First-principles data

[optB86b-vdW on r2SCAN geometries] TiC (space group Fm-3m), Mn on C's site: local magnetic moment on Mn = 1.18 μ_B
[r2SCAN meta-GGA] Al3Sc (space group Pm-3m), Mn on Sc's site at the coherent twin boundary on (111): μ(Mn) at the nearest site to the fault plane = 3.55 μ_B, magnetic moment of the manganese atom at a site remote from the fault plane = 3.48 μ_B
[r2SCAN meta-GGA] Al (space group Fm-3m), Mn-H pair (Mn on Al's site and interstitial H), 108-site supercell, 1.73 Å apart, sharing 3 host neighbours, H beside 3 Al (remark: the functionals find different magnetic states): local magnetic moment on Mn = 3.17 μ_B, local magnetic moment on H = 0.01 μ_B
[RPBE on rescaled PBEsol geometries] Cu (copper) (space group Fm-3m, #225), solute element Mn at the (111)-oriented free surface, stepped (557) surface, no reconstruction, close-packed A steps separated by 12.4 Å terraces, one step-edge Cu replaced by Mn every 7.6 Å along the edge: local magnetic moment on Mn = 4.1 μ_B
[DFT (PBEsol)] Mo (molybdenum) (space group Im-3m, #229), solute element Mn at the (110)-oriented free surface, substitutional Mn on a step-edge Mo site of unreconstructed vicinal (5 4 -1), 11.5 Å wide terraces, one Mn every 8.1 Å along the [1-11] step direction: local magnetic moment on Mn = 2.8 μ_B
[PBEsol on r2SCAN geometries] HfN (hafnium(III) nitride) (space group Fm-3m, #225), diffusion of interstitial manganese: magnetic moment of Mn at the transition state = 0.51 μ_B